First-principles data

- MoPtS4 (P2/m): PBE+D3(BJ) calculated bandgap 0.00 eV
- Hf3TiO8 (P-4m2), on the lattice of Hf3ZrO8: HSE06 calculated bandgap 3.74 eV
- KLaZr2O6 (Pmm2), at 2 GPa: PBEsol calculated bandgap 3.20 eV
- ordered Ge0.125Si0.875 (Pm), lattice fixed to that of SnSi7: HSEsol calculated bandgap 0.91 eV